Calculated properties

With r2SCAN+rVV10, we obtain for one H2O molecule in amorphous Ta2O5 network (energetically preferred site in one glass model, centered 1.84 Å from the nearest atom of the unperturbed network, closest approach H–O at 1.55 Å, guest at rest) (remark: a learned potential made the glass; bonds of the glass change; for the intact gas, which may also react with the glass) a highest harmonic eigenfrequency of the guest with the glass immobilised of 3440 cm-1, a 2nd largest harmonic wavenumber of the guest species with the host immobilized of 2860 cm-1, a rigid-host harmonic frequency ω of guest mode 3 (in descending order of frequency) of 1580 cm-1, a 4th highest harmonic normal-mode frequency of the gas species with the glass network fixed of 990 cm-1, a 5th highest harmonic normal-mode frequency of the gas species with the glass network fixed of 840 cm-1 and a 6th highest harmonic normal-mode frequency of the gas species with the glass network fixed of 650 cm-1.
With r2SCAN+rVV10, we obtain for one He atom in amorphous HfAl2O5 network (guest at the transition state, in the ring of 4 Al and 4 O forming one cell's bottleneck, centered 1.26 Å from the nearest atom of the guest-free glass, with a closest He–Al contact of 1.84 Å) (remark: a learned potential made the glass; bonds of the glass change) a highest harmonic eigenfrequency of the guest with the glass immobilised of 950 cm-1 and a 2nd largest harmonic wavenumber of the guest species with the host immobilized of 500 cm-1.
Calculations on one CH4 molecule in phosphosilicate glass with one P to eight Si (modelled as Si32P4O74) (at one cell's bottleneck, in a ring of 7 Si, 2 P and 9 O atoms, centred 1.8 Å from the nearest atom of the undisturbed glass, closest contact H to O 2.02 Å, at the transition state) with r2SCAN+rVV10 (remark: the glass is a bond-switching model) yield a 13th highest harmonic normal-mode frequency of the gas species with the glass network fixed of 300 cm-1 and a 14th highest harmonic normal-mode frequency of the gas species with the glass network fixed of 270 cm-1.
Calculations on one NH3 molecule in amorphous C96H54 (a-C:H, [H] = 36 at.%) (at one cell's bottleneck, in a ring of 21 C atoms, centred 1.25 Å from the nearest atom of the undisturbed glass, closest contact H to H 1.65 Å, at the transition state) with r2SCAN+rVV10 (remark: the glass is a bond-switching model; for the intact gas, which may also react with the glass) yield a highest harmonic eigenfrequency of the guest with the glass immobilised of 3670 cm-1, a 2nd largest harmonic wavenumber of the guest species with the host immobilized of 3560 cm-1, a rigid-host harmonic frequency ω of guest mode 3 (in descending order of frequency) of 3460 cm-1, a 4th highest harmonic normal-mode frequency of the gas species with the glass network fixed of 1650 cm-1, a 5th highest harmonic normal-mode frequency of the gas species with the glass network fixed of 1620 cm-1 and a 6th highest harmonic normal-mode frequency of the gas species with the glass network fixed of 1020 cm-1.